## elementary step SiHF2* + * → SiF2* + H* on Mo(321)
harmonic transition-state theory on rev-vdW-DF2 results
remark: this method missed its lab check on barriers
log10 of the forward rate constant in s⁻¹ at 200 °C: 12.2
log10 of the forward rate constant in s⁻¹ at 300 °C: 12.5
log10 of the forward rate constant in s⁻¹ at 400 °C: 12.6
log10(k_rev/s⁻¹) at 300 °C, per site at unit coverages: 9.5

## Langmuir–Hinshelwood reaction of H2O* with O* giving 2 OH* on Co/Si-terminated CoSi2(110)
harmonic transition-state theory on optB88-vdW//rev-vdW-DF2 results
remark: the same calculation in rev-vdW-DF2 missed its lab check on barriers
log10 of the forward reaction rate per site in s⁻¹ at unit coverages and 200 °C: 10.8
log10 of the forward reaction rate per site in s⁻¹ at unit coverages and 300 °C: 10.9
log10 of the forward reaction rate per site in s⁻¹ at unit coverages and 400 °C: 10.9
log10(k_rev/s⁻¹) at 300 °C, per site at unit coverages: 10.1

## (100) surface of HfF4 with one extra HfF4 unit, ligand transfer F* + SiCl4 → Cl* + SiFCl3, which hands Cl to the added Hf atom (originally bonded to 6 F), 1.52 nm² cell
ωB97M-V//r²SCAN+rVV10 results
remark: not checked against measurements
ΔE_ads before reaction (negative if bound): -0.65 eV
overall reaction energy, separated reactants to separated products: -0.07 eV
energy change from the separated reactants to the products as adsorbed, desorption not included: -0.75 eV
energy to desorb the gaseous product: 0.68 eV
reaction energy from the separated reactants to the separated products, in the surface's lowest form found: -0.28 eV

## alpha-Al2O3 (R-3c), Nb on Al's site
DD-RSH-CAM results
upper limit of the stable charge-state range: 2 e
lower end of the stable charge-state range: -1 e

## Ti-site-substituted CaTiO3 in the perovskite structure (6 Sn per 8 f.u.), one quasi-random cell, stress-free, space group P21
r²SCAN+rVV10 results
remark: not checked against measurements
average Ca–ligand bond length: 2.436 Å
shortest Ca bond length: 2.292 Å
Ca effective coordination number: 6.8
max. Ca displacement from ideal site: 0.36 Å
average Sn–ligand bond length: 2.055 Å
shortest Sn bond length: 2.040 Å

## subsurface interstitial O under the Pt(111) surface, 2.1 O atoms/nm², most stable site up to 2.15 Å deep
rev-vdW-DF2 results
maximum displacement of the host atoms: 0.61 Å
host deformation energy: 1.50 eV

## Sc-doped polar orthorhombic ZrO2 (Pca2₁) with Sc on 12.5% of cation sites and charge-compensating vacancies on 3.12% of O sites, stress-free, one quasi-random Zr28Sc4O62 cell, single domain, axis 1 the long one and 3 along the polarization as counted from fluorite
DFT (r2SCAN) results
remark: not checked against measurements; the polar phase is strongly distorted
piezoelectric modulus e31: 0.11 C/m²
piezoelectric modulus e32: -1.56 C/m²
piezoelectric modulus e15: -0.01 C/m²
piezoelectric modulus e24: 0.78 C/m²

## a-In-Ga-O (cation ratio In:Ga = 1:2), O atom (bonded to 2 In and 1 Ga; 3.11 Å from the defect) at an O vacancy holding one H (charge +1; as H on metal; the missing O was bonded to 4 In; nearest metals In at 2.1 Å, In at 2.2 Å, In at 2.3 Å, Ga at 3.3 Å and In at 3.6 Å)
LAK on r²SCAN geometries results
remark: such values missed their lab check; a learned potential made the glass
nuclear quadrupole coupling constant C_Q of ¹⁷O: 5.51 MHz

## NiAs-type CuSn
hybrid DFT (HSE06) results
remark: not checked against measurements
product of bulk resistivity and electron mean free path for current along a, with constant mean free path: 8.66 ×10⁻¹⁶ Ω m²
resistivity–mean free path product for transport along c, constant-λ approximation: 10.2 ×10⁻¹⁶ Ω m²
(ρ₀λ)_avg, average over transport directions, constant mean free path: 9.11 ×10⁻¹⁶ Ω m²

## NbN (Fm-3m, no. 225), in tension along [111], other stresses relaxed
RPBE results
remark: in r2SCAN the structure is unstable, or nearly so, even before it's strained
true axial stress σ_t under 1% tensile strain: 1.74 GPa
true axial stress σ_t under 2.5% tensile strain: 4.56 GPa
true axial stress σ_t under 5% tensile strain: 9.63 GPa
true axial stress σ_t under 7.5% tensile strain: 13.9 GPa
true axial stress σ_t under 10% tensile strain: 17.4 GPa
true axial stress σ_t under 12.5% tensile strain: 19.4 GPa

## the gas-phase dissociative ionization e⁻ + CoF(NH2) → CoF⁺ + NH2 + 2 e⁻
CCSD(T)//ωB97X-D3(BJ) results
remark: not checked against measurements
E_th (thermochemical, 0 K): 12.27 eV

## BF2(NH3)⁺ formation from gas-phase BF3(NH3) (e⁻ + BF3(NH3) → BF2(NH3)⁺ + F + 2e⁻)
r²SCAN-D4//ωB97X-D3(BJ) results
remark: not checked against measurements; a structure keeps a stray imaginary mode
E_th (thermochemical, 0 K): 12.69 eV

## low-density non-crystalline InGaZnO4 (mass density 5.53 g/cm³), H atom (neighbours In at 1.81 Å (which has 4 O), Zn at 1.88 Å (3 O); nearest O at 2.62 and 2.70 Å) at an O vacancy holding two H (charge 0; as two H on metals; the missing O was bonded to 2 In and 2 Zn; nearest metals In at 2.0 Å, Zn at 2.2 Å, In at 2.3 Å, Zn at 2.5 Å and Zn at 3.5 Å)
HSE06 on r²SCAN geometries results
remark: such values missed their lab check, which had only other elements; a learned potential made the glass
quadrupolar coupling C_Q(²H): 0.054 MHz
electric field gradient asymmetry parameter: 0.20

## vapor-phase H2 addition to WO2Cl2 producing WH(O)(OH)Cl2
transition-state theory with Eckart tunneling on PW6B95-D3(BJ)//ωB97X-D3(BJ) results
remark: not checked against measurements; may be far slower at low pressure
log₁₀[k_∞(100 °C)/(cm³ molec⁻¹ s⁻¹)]: -32.6
log₁₀[k_∞(200 °C)/(cm³ molec⁻¹ s⁻¹)]: -28.4
log₁₀[k_∞(300 °C)/(cm³ molec⁻¹ s⁻¹)]: -25.6
log₁₀[k_∞(400 °C)/(cm³ molec⁻¹ s⁻¹)]: -23.6

## metathesis reaction RhCl3 + Al(C2H5)3 → Rh(C2H5)Cl2 + Al(C2H5)2Cl in the gas phase
ωB97X-D3(BJ) results
remark: a ground state's spin is unsure
ΔS_r(T = 298 K, P = 1 bar): -5.3 J/(mol K)
ΔZPVE from reactants to products: 4.3 kJ/mol

## B2 NiAl (Pm-3m, no. 221), yttrium-for-nickel substitution (Y_{Ni})
RPBE results
remark: not checked against measurements
one third of the trace of the isotropic elastic dipole tensor, Tr(P)/3 (positive if the defect expands the lattice): 21.1 eV

## interstitial H near the interface of amorphous HfO2 on amorphous In3GaZn2O8, 3.0 Å into the amorphous In3GaZn2O8 from interface 1, bonded to 1 O at charge +1, bonded to 1 Ga + 1 In at charge -1
hybrid DFT (HSE06) results
remark: one site in one model; one charge is only metastable; this method missed its lab check
E_t − E_v (+1/-1), a-HfO2: 3.62 eV
CTL (+1/-1) depth below the a-HfO2 CBM: 1.93 eV

## gaseous SnHCl, name: chlorohydridotin
binary-encounter-Bethe (BEB) theory on Hartree-Fock orbitals with an ωB97M-V threshold results
remark: not checked against measurements
electron ionization (EI) cross-section peak energy: 57 eV

## shorted parallel-plate capacitor made of (0001)-oriented WZ Al0.67Sc0.33N and (111)-oriented, silicon-terminated CoSi2 electrodes, 8 cation planes thick, ordered alloy with zigzag chains of the rarer cation, fluorite-type CoSi2 strained to fit the film, abrupt single-domain model, polarized from bottom to top, with one N moved from the film's outermost layer into the electrode at the top interface, one per 83 Å², neutral cell, planes counted from the interface that the polarization points away from
r²SCAN+rVV10 results
remark: not checked against measurements; an electrode reconstructed
cation ⟨q_Bader⟩ in cation layer 7: 2.22 e
cation ⟨q_Bader⟩ in cation layer 8: 2.01 e

## amorphous indium gallium zinc oxide (In:Ga:Zn = 2:1:2 in atomic ratio) with interstitial oxygen, at a site where it rests at charge 0 as a peroxide ion, with O bonded to Zn at 1.95 Å, In at 2.14 Å, and O bonded to In at 2.17 Å, In at 2.34 Å
HISS results
remark: a learned potential made the glass; not checked against measurements, and a related check on crystals missed; a single hole may be bound too weakly; one site in one model
U_eff: -1.06 eV

## reaction WH2Cp2* + O* → WH2(cyclo[CCHCHCHCH])(Cp)* + OH* on W(110)
r²SCAN+rVV10//rev-vdW-DF2 results
remark: the same calculation in rev-vdW-DF2 missed its lab check; the barrier may be far too high, as the path may not begin at the reactant's lowest pose
activation energy relative to the separately adsorbed reactants: 1.91 eV

## α-cristobalite SiO2(101) with 4.9 single silanols per nm², band of the rock of NH2 bonded to Hf and N (mixed with the twist of NH2 bonded to Hf and N; one mode per cell) at the reacting site after the step O-HfCl3* + N2H4 → O-HfCl2(NHNH2)* + HCl (earlier: HfCl4 binds at O-H and loses Cl as HCl), 1.6 nm² cell
DFT-PBEsol results
remark: not checked against measurements; the product may have lower forms; rough, from few k-points
infrared intensity per cell, sum of the two in-plane polarizations: 75 km/mol

## amorphous In-Ga-Zn oxide (In:Ga:Zn = 1:1:4), Ga atom (bonded to 4 O; 3.73 Å from the defect) at an O vacancy holding two H (charge +2; as one H on metal and a hydroxyl; the missing O was bonded to 4 Zn; nearest metals Zn at 2.0 Å, Zn at 2.3 Å, Zn at 2.3 Å, Zn at 2.3 Å and Zn at 3.5 Å)
DFT (r2SCAN) results
remark: such values missed their lab check; a learned potential made the glass
C_Q (e²qQ/h) of ⁷¹Ga: 16.3 MHz
electric field gradient asymmetry parameter: 0.70

## gas-phase reaction BPh3 → BPh2 + Ph
a collision-limit estimate on ωB97M-V//PBE0-D3(BJ) results
remark: not checked against measurements
log10 of an upper bound on the high-pressure rate constant in s⁻¹ at 200 °C: -33.8
log10 of an upper bound on the high-pressure rate constant in s⁻¹ at 300 °C: -24.2
log10 of an upper bound on the high-pressure rate constant in s⁻¹ at 400 °C: -17.4

## orthorhombic Hf0.5Zr0.5O2(100) on amorphous SiO2, mean line of the regular O atoms inside the orthorhombic Hf0.5Zr0.5O2 in a stack
r²SCAN ΔSCF on HSE06 geometries results
remark: one small model of the interface; the alloy is an ordered stand-in
core-level O 1s binding energy (from the valence band maximum of orthorhombic Hf0.5Zr0.5O2, calibrated to one measured line): 527.99 eV

## zinc-blende InAs (F-43m, no. 216), antimony-for-indium substitution (Sb_{In}), charge +2, no free-carrier scattering, 1e20 defects/cm³
PBEsol (partly with r²SCAN force constants) + T-matrix and Boltzmann transport results
remark: the same calculation in r2SCAN missed its lab check on dopants that give free carriers; the defect's scattering is probably a little low; the host's gap nearly or wholly closes in this functional
lattice thermal conductivity κ_L at 300 K including only the force-constant perturbation of the defect: 16.4 W/(m·K)

## Ta (Im-3m, no. 229)
PBEsol on rescaled r²SCAN geometries results
Fermi-level density of states D(E_F) of the bulk crystal: 1.26 states/(eV atom)

## A15 Mo3Si, r2SCAN structure
DFT (r2SCAN) results
ρ₀λ product (constant mean free path approximation): 9.61 ×10⁻¹⁶ Ω m²

## O at an interstitial site in amorphous In-Zn oxide (In:Zn = 1:1 at. ratio), at a site where it rests at charge 0 as a peroxide ion, with O bonded to Zn at 2.04 Å, In at 2.21 Å, Zn at 2.27 Å, and O bonded to Zn at 2.07 Å, In at 2.17 Å, Zn at 2.28 Å, Fermi level at the conduction band minimum, against ½O2
hybrid DFT (HSE06) results
remark: a learned potential made the glass; not checked against measurements, and a related check on crystals missed; a single hole may be bound too weakly; one site in one model
E^f (q = -1): 0.37 eV

## clean Si(111)-2×2 with adatoms, band of the antisymmetric Si-H stretch of SiH2 bonded to two Si (one mode per cell) at the reacting site after the step Si2H6(g) → Si2H5* + H* (at an adatom and the nearest rest atom (bare Si and bare Si)), 1.5 nm² cell
DFT-PBEsol results
remark: the product may have lower forms
harmonic wavenumber: 2117 cm-1

## C (Fd-3m), Pt on C's site, charge +1, 1 unpaired electron, no free-carrier scattering, 1e20 defects/cm³
r²SCAN + T-matrix and Boltzmann transport results
remark: this method missed its lab check on dopants that give free carriers; leaves out scattering by the defect's spin or reorientation; rough, as its electronic state depends on the k-points; the force constants are rough
lattice thermal conductivity suppression (1 − κ_L/κ_L,0) at 300 K: 85 %
increase in thermal resistivity at 300 K: 2.4 m K/kW

## NH2 adsorbate on TiN(111) capped with a saturated NH layer in place of the next N layer, coverage 1.08 per nm², reacted: NH3 (with H from the surface, unbound)
r²SCAN+rVV10 results
remark: not checked against measurements; an idealized termination; other products may be lower
reactive adsorption energy relative to the gas-phase molecule (negative = exothermic): -2.29 eV